Simulation summary

Formula; Case; Functional; z(6.68 fs) − z(0) for CH3 [Å]; z(14.52 fs) − z(0) for CH3 [Å]; z(24.44 fs) − z(0) for CH3 [Å]; z(39.26 fs) − z(0) for CH3 [Å]; z(58.76 fs) − z(0) for CH3 [Å]; z(82.76 fs) − z(0) for CH3 [Å]
α-cristobalite SiO2(101) with 2.4 OSiMe3 and 2.4 OH per nm²; recoil ejection of CH3 from the surface, kick along the outward normal to the group CH3 as a whole, which has 1 C-Si bond to the surface and whose C lies 1.00 Å below the highest atom, 1.63 nm² cell at 0 K, one trajectory after a recoil of 5.055 eV; r²SCAN molecular dynamics; 0.520; 1.03; 1.52; 2.03; 2.52; 3.01